Calculations on Sc2BiO [P4/nmm] with r2SCAN yield an ωp of 3.31 eV, a √⟨v_F²⟩ of 4.21 ×10⁵ m/s, a ρλ of 19.7 ×10⁻¹⁶ Ω m², a minimum plasma frequency of 0.93 eV, a maximum plasma frequency of 4.00 eV and a ρ × λ (best axis) of 13.5 ×10⁻¹⁶ Ω m².
Calculations on Rb2Cu2MnTe4 [C2/m] with r²SCAN+rVV10 yield an ωp of 2.39 eV, a √⟨v_F²⟩ of 4.61 ×10⁵ m/s, a ρλ of 43.2 ×10⁻¹⁶ Ω m², a minimum plasma frequency of 0.92 eV, a maximum plasma frequency of 3.54 eV and a ρ × λ (best axis) of 21.8 ×10⁻¹⁶ Ω m².
Calculations on Ni2InGa5 [Immm] with r2SCAN yield an ωp of 5.74 eV, a √⟨v_F²⟩ of 7.84 ×10⁵ m/s, a ρλ of 12.4 ×10⁻¹⁶ Ω m², a minimum plasma frequency of 4.31 eV, a maximum plasma frequency of 6.57 eV and a ρ × λ (best axis) of 9.66 ×10⁻¹⁶ Ω m².
Calculations on Cr3Mn2Ga2 [R-3m] with r2SCAN yield an ωp of 2.67 eV, a √⟨v_F²⟩ of 3.20 ×10⁵ m/s, a ρλ of 23.8 ×10⁻¹⁶ Ω m², a minimum plasma frequency of 2.17 eV, a maximum plasma frequency of 2.88 eV and a ρ × λ (best axis) of 20.1 ×10⁻¹⁶ Ω m².
With r2SCAN, we obtain for Y3IrB7 [Cmcm] an ωp of 2.27 eV, a √⟨v_F²⟩ of 3.26 ×10⁵ m/s, a ρλ of 32.6 ×10⁻¹⁶ Ω m², a minimum plasma frequency of 2.04 eV, a maximum plasma frequency of 2.59 eV and a ρ × λ (best axis) of 25.1 ×10⁻¹⁶ Ω m².
With r2SCAN, we obtain for Mg2Rh5GeSi2 [P4/mbm] an ωp of 3.34 eV, a √⟨v_F²⟩ of 4.98 ×10⁵ m/s, a ρλ of 23.3 ×10⁻¹⁶ Ω m², a minimum plasma frequency of 2.18 eV, a maximum plasma frequency of 4.90 eV and a ρ × λ (best axis) of 11.4 ×10⁻¹⁶ Ω m².
With r2SCAN, we obtain for CrNi3Pt [C2/m] an ωp of 3.13 eV, a √⟨v_F²⟩ of 2.21 ×10⁵ m/s, a ρλ of 13.4 ×10⁻¹⁶ Ω m², a minimum plasma frequency of 2.56 eV, a maximum plasma frequency of 3.48 eV and a ρ × λ (best axis) of 11.2 ×10⁻¹⁶ Ω m².
With r2SCAN, we obtain for Pd6Au5Ga [Immm] an ωp of 5.39 eV, a √⟨v_F²⟩ of 8.40 ×10⁵ m/s, a ρλ of 14.7 ×10⁻¹⁶ Ω m², a minimum plasma frequency of 5.32 eV, a maximum plasma frequency of 5.47 eV and a ρ × λ (best axis) of 14.0 ×10⁻¹⁶ Ω m².
Calculations on SrRu2Ga2C [P4/mmm] with r2SCAN yield an ωp of 3.31 eV, a √⟨v_F²⟩ of 5.44 ×10⁵ m/s, a ρλ of 25.6 ×10⁻¹⁶ Ω m², a minimum plasma frequency of 3.17 eV, a maximum plasma frequency of 3.37 eV and a ρ × λ (best axis) of 23.2 ×10⁻¹⁶ Ω m².
With r²SCAN+rVV10, we obtain for Ca2CeN2 [R-3m] an ωp of 2.48 eV, a √⟨v_F²⟩ of 2.93 ×10⁵ m/s, a ρλ of 27.4 ×10⁻¹⁶ Ω m², a minimum plasma frequency of 0.83 eV, a maximum plasma frequency of 2.97 eV and a ρ × λ (best axis) of 19.4 ×10⁻¹⁶ Ω m².
Calculations on Y2AgSn [Amm2] with r2SCAN yield an ωp of 2.59 eV, a √⟨v_F²⟩ of 3.83 ×10⁵ m/s, a ρλ of 29.4 ×10⁻¹⁶ Ω m², a minimum plasma frequency of 1.95 eV, a maximum plasma frequency of 3.52 eV and a ρ × λ (best axis) of 17.3 ×10⁻¹⁶ Ω m².
Calculations on La6CoPdPt2 [R3] with r2SCAN yield an ωp of 2.05 eV, a √⟨v_F²⟩ of 2.57 ×10⁵ m/s, a ρλ of 33.8 ×10⁻¹⁶ Ω m², a minimum plasma frequency of 1.88 eV, a maximum plasma frequency of 2.35 eV and a ρ × λ (best axis) of 26.5 ×10⁻¹⁶ Ω m².